First-principles data

We ran PBEsol on cubic CrIrAl2 (Fm-3m, cubic) and found that its lowest zone-centre optic mode frequency (negative when imaginary) is 187.0 1/cm.
We ran HSE06 on the orthorhombic Ca2CdSb2(010) surface (Cmc21, orthorhombic) (slab thickness = 8.6 Å) and found that its average nearest-neighbor distance ⟨dNN⟩ is 2.967 angstrom, its film thickness t from the outermost nuclear positions is 6.426 angstrom and its closest atom–atom distance is 2.808 angstrom.
We ran r²SCAN+D3(BJ) on Br substituting for Se (Br_{Se}) (6-fold site) in rhombohedral Bi3Se4 (R-3m, rhombohedral) (1 out of 16) and found that its a is 4.360 angstrom, its length of lattice vector c is 37.55 angstrom, its average distance from the impurity site to the 6 nearest atoms is 3.180 angstrom and its relative change in volume per atom is 1.002 %.
When a neutral Ti vacancy (site 1 of 3) in Hf2Ti3Al2C3 (R3m) (40-atom cell) is calculated with r²SCAN, the density of states within about 0.4 eV of the Fermi energy is 0.381 states/eV per atom.